## magnetite (ferroferric oxide), -2% [001] uniaxial strain
SevenNet-l3i5 (machine-learned potential) results
energy relative to the unstrained cell: 1.252 meV/atom
uniaxial stress, positive in tension: -1.761 GPa

## InAlSb2 (Amm2), +4.5% shear strain between [100] and [010]
r2SCAN results
remark: doubtful
energy relative to the unstrained cell: 4.896 meV/atom